{"formula": "cyclo-CCHCHCHCHCH_ads at the W(110) surface", "xc": "rev-vdW-DF2", "shortest C–W bond length between adsorbate and surface [Å]": 2.12, "maximum C-C bond length within the adsorbate [Å]": 1.48}